r2SCAN+rVV10 predicts that recoil-free γ-ray resonance absorption by gold-197 in Rb₃AuClF in P2₁/m has a nuclear quadrupole splitting of Au of -0.32 mm/s, a Vzz at the Au nucleus of -2.79 ×10²¹ V/m² and an asymmetry parameter η of the Au EFG tensor of 0.69.